Task: estimate the PBE result for Ba3CdInSb4 (Cm) (remark: doubtful: the cell and its end members may not have kept one structure).
Answer: energy of mixing ΔE_mix (reference states: Ba3Cd2Sb4 and Ba3In2Sb4, both in space group C2/m) 6.078 meV/atom